Computed values

bare m-HfO₂(001) surface, surface Hf atom (bonded to 6 O, and to C of the adsorbate; 1.2 Å below the adsorbate-free surface's top heavy atom) beside intact adsorbed CO, 0.95 nm⁻² coverage by PBEsol ΔSCF on r²SCAN+rVV10 geometries (remark: its lab check passed, but had no case like this; the surface is metastable, as it has a lower form; its calibration, in a metal, may not carry over; a bond of the surface opens; less sure for a transition metal in a compound) => Hf 4f7/2 core-level binding energy (CLBE, from the surface's pre-adsorption vacuum level, aligned to one measured peak) 21.52 eV